## β-Si3N4 (space group P6_3/m), nitrogen-site antimony, charge -2, on the N site with 3 Si at 1.73 to 1.74 Å, atom: N with 2 Si at 1.65 to 1.66 Å, 2.7 Å from the defect
r2SCAN meta-GGA results
Bader charge of N (ground state): -2.20 e
change in the Bader charge of N (from the perfect crystal): 0.11 e